Calculated properties

Formula; Functional; γGB [J/m²]
Σ13(320) GB in Cu; r2SCAN (VASP, on a learned potential's structure, cutoff ev: 450, mesh ang: 45); 0.849
Σ7(123) GB in Mo; r2SCAN (our DFT code, on a learned potential's structure, mesh ang: 32); 2.11